Calculated properties

When a (001) slab of AgBiF4 (P4/mmm) (terminated by a half-occupied layer of Ag over 2 F) is calculated with r2SCAN, the average surface stress (f_xx + f_yy)/2 (positive in tension) is -0.4 N/m. We ran r²SCAN with HSE06 band edges on V_Sb in ZrRhSb (F-43m) and found that its zero-phonon energy for hole capture at a centre of charge -1 is 0.81 eV, its structural relaxation energy after a defect of charge -1 captures a hole is 0.09 eV, its PL peak position for radiative hole capture by the -1 charge state is 0.72 eV and its emission linewidth at 300 K for hole capture by the -1 charge state is 0.16 eV. When migration of the oxygen vacancy in pyrochlore Y2Ru2O7 (ion charge: -2, path: the easiest) is calculated with r²SCAN on a learned potential's paths, the migration energy barrier is 0.79 eV. When a (0001) slab of Ba2MnB6O12 (R-3) (terminated by Ba over B3O6, from the bulk band edges) is calculated with HSE06, the E_vac − E_CBM is -0.48 eV. When H_i in Ag2CdSiSe3S (Cm) is calculated with r²SCAN+rVV10 with HSE06 band edges, the (+1/-1) transition level above the valence band is 1.04 eV and the (+1/-1) transition level below the conduction band is 0.48 eV. We ran r²SCAN+rVV10 with HSE06 band edges on N_Se in AgGaTeSe (Cc) and found that its (0/-1) acceptor level above the valence band is 0.03 eV and its (0/-1) acceptor level below the conduction band is 1.26 eV. When a random alloy of Ga0.208Al1.792O3 (C2/m) is calculated with r2SCAN, the mean Ga–O NN distance is 1.94 Å and the mean Al–O NN distance is 1.86 Å. When N_O in Zn2SiO4 (I-42d) (in the growth that favours it most) is calculated with r²SCAN with HSE06 band edges, the formation energy at the VBM for charge state 0 is 2.17 eV and the formation energy at the VBM for charge state -1 is 5.23 eV.